Simulation summary

## TaP$_2$ in C2/m
DFT (PBEsol) results
mean distance from the Ta site to its 11 nearest neighbours: 2.736 Å

## TaAs$_2$ in C2/m
DFT (PBE) results
mean distance from the Ta site to its 11 nearest neighbours: 2.873 Å